DFT results

| compound | system | functional | remark | result |
|---|---|---|---|---|
| 2H-stacked WS2 (P63/mmc) in which carbon substitutes for 2.08% of the sulfur atoms (impurity density 7.7×10²⁰ cm⁻³) | bulk layered host at its undoped r2SCAN+rVV10 lattice constants, regularly spaced neutral dopants, without spin-orbit effects | HSE06 on r2SCAN+rVV10 geometries | not checked against measurements; the valence band edge is ill-defined | calculated mean energy of the impurity band in the gap (above the valence band edge) 0.73 eV; calculated bottom of the impurity band in the gap (above the valence band edge) 0.71 eV; calculated top of the impurity band in the gap (above the valence band edge) 0.81 eV; filling of the impurity band in the gap 0.0 %; share on C of the impurity band in the gap 22 %; share on C's neighbors of the impurity band in the gap 11 % |
| MgZnO2 (Pmc21) with Hf on 6.25% of the Zn sites (1.3×10²¹ cm⁻³) | ordered alloy, periodic array of neutral dopants, at the undoped r2SCAN lattice, no spin-orbit coupling | TASK on r2SCAN geometries | not checked against measurements | calculated mean energy of the impurity band in the gap (above the valence band edge) 3.28 eV; calculated bottom of the impurity band in the gap (above the valence band edge) 3.01 eV; calculated top of the impurity band in the gap (above the valence band edge) 3.35 eV; filling of the impurity band in the gap 100 %; share on Hf of the impurity band in the gap 3 %; share on Hf's neighbors of the impurity band in the gap 1 % |